Calculations on MgCu2Sn in P4/mmm with DFT-PBEsol (remark: doubtful) yield an average electron speed at the Fermi level of 10.40 10⁵ m/s. Calculations on Zr3Cu in P4/mmm with HISS (remark: doubtful) yield an average electron speed at the Fermi level of 3.095 10⁵ m/s.